Simulation summary

Ag5Sn in R32 | GGA-PBEsol | bulk modulus: 108 GPa
La2PtN2 in Fmmm | GGA-PBEsol | bulk modulus: 131 GPa
PtGaGe in No. 216 | GGA-PBEsol | bulk modulus: 131 GPa
HfPt₃S₈ in No. 12 | MACE-MPA-0+D3(BJ) (machine-learned potential) | bulk modulus: 53 GPa